{"formula": "Na6ZnSn2", "sg": "C2/m", "xc": "revTPSS", "mean density of states in a window of roughly ±0.2 eV centred on EF [states/eV per atom]": 0.104}